{"compound": "aqueous cleavage of the Si-O bond of C6H18O3Si3 (SMILES C[Si]1(C)O[Si](C)(C)[O:2][Si:1](C)(C)O1, between its mapped atoms) by OH⁻", "system": "3 extra explicit H2O, [etchant] = 1 M, associative pathway", "method": "LC-ωPBE-D3(BJ)/SMD//B3LYP-D4", "remark": "this method missed its lab check", "free energy of activation ΔG_act (25 °C, max. rise from reactants or any prior minimum) [kJ mol⁻¹]": 72.9, "log10 of the reaction rate per bond in 1/s from the Eyring equation at 25 °C with 1 M etchant": 0.0}
{"compound": "water-induced Si–N bond scission in aqueous Si(OH)₃-N(CH₃)₂ (a molecular model of SiCN)", "system": "associative mechanism in pure water, 3 extra explicit H2O, alternative to the lowest-energy path found", "method": "PBE0-D3(BJ)/SMD//B3LYP-D4", "remark": "this method missed its lab check; ωB97M-V's Si-N barriers are far below those from measured etch rates", "free energy of activation ΔG_act (25 °C, max. rise from reactants or any prior minimum) [kJ mol⁻¹]": 51.9}